Calculated properties

Within HSE06 hybrid DFT, the Se_i defect in ordered GeTe0.5Se0.5 (R3m, #160) (remark: further charges may be stable) is found to have an acceptor ionization energy (-/0) of 0.01 eV, a charge-state transition level (-/0) under the CBM of 0.44 eV, a charge-state transition level (2-/-) referenced to the VBM of 0.04 eV and a charge-state transition level (2-/-) under the CBM of 0.41 eV.